Formula	Space group	System	Theory	Remark	⁹¹Zr isotropic hyperfine coupling constant [MHz]
monoclinic ZrO2	P21/c	Ge on Zr's site next to Ge on Zr's site, charge +1, spin 1/2, about Ci symmetry, nucleus: Zr with 7 O at 2.01 to 2.31 Å, 2.26 Å from the atom with the most spin, mean of 2 alike	PBEsol on HSE06 geometries	the isotropic part is numerically unsure by about 3 MHz; the isotropic part lacks core polarization	2.12